Simulation summary

compound  symmetry  theory  result
chalcopyrite BeSiAs2  I-42d  HSE  p-type Fermi surface complexity factor calculated with the HSE06 hybrid functional 2.0; hole mass m_h along the lowest-mass direction with the HSE06 hybrid functional 0.37 m0; maximum effective mass of holes over all directions with the HSE06 hybrid functional 0.38 m0; smallest HSE06 direct gap between the top two valence bands near the band edge 0.00 eV; assured hole complexity factor calculated with the HSE06 hybrid functional 2.0; assured HSE06 hole DOS effective mass 0.60 m0
SrS3  P-421m  HSE  p-type Fermi surface complexity factor calculated with the HSE06 hybrid functional 2.4; hole mass m_h along the lowest-mass direction with the HSE06 hybrid functional 2.19 m0; maximum effective mass of holes over all directions with the HSE06 hybrid functional 2.99 m0; smallest HSE06 direct gap between the top two valence bands near the band edge 0.02 eV; assured hole complexity factor calculated with the HSE06 hybrid functional 2.4; assured HSE06 hole DOS effective mass 3.82 m0
BaZnOS  Cmcm  HSE  p-type Fermi surface complexity factor calculated with the HSE06 hybrid functional 1.4; hole mass m_h along the lowest-mass direction with the HSE06 hybrid functional 0.40 m0; maximum effective mass of holes over all directions with the HSE06 hybrid functional 2.18 m0; smallest HSE06 direct gap between the top two valence bands near the band edge 0.34 eV; assured hole complexity factor calculated with the HSE06 hybrid functional 1.4; assured HSE06 hole DOS effective mass 1.02 m0
Ca3GaAs3  Pnma  HSE  p-type Fermi surface complexity factor calculated with the HSE06 hybrid functional 0.9; hole mass m_h along the lowest-mass direction with the HSE06 hybrid functional 0.23 m0; maximum effective mass of holes over all directions with the HSE06 hybrid functional 0.88 m0; smallest HSE06 direct gap between the top two valence bands near the band edge 0.13 eV; assured hole complexity factor calculated with the HSE06 hybrid functional 0.9; assured HSE06 hole DOS effective mass 0.38 m0
BaZnAsF  P4/nmm  HSE  p-type Fermi surface complexity factor calculated with the HSE06 hybrid functional 3.2; hole mass m_h along the lowest-mass direction with the HSE06 hybrid functional 0.36 m0; smallest HSE06 direct gap between the top two valence bands near the band edge 0.19 eV; assured hole complexity factor calculated with the HSE06 hybrid functional 3.2; assured HSE06 hole DOS effective mass 1.19 m0
ordered CdTe0.25S0.75  P-43m  HSE  p-type Fermi surface complexity factor calculated with the HSE06 hybrid functional 1.8; hole mass m_h along the lowest-mass direction with the HSE06 hybrid functional 0.81 m0; maximum effective mass of holes over all directions with the HSE06 hybrid functional 0.81 m0; smallest HSE06 direct gap between the top two valence bands near the band edge 0.00 eV; assured hole complexity factor calculated with the HSE06 hybrid functional 1.8; assured HSE06 hole DOS effective mass 1.20 m0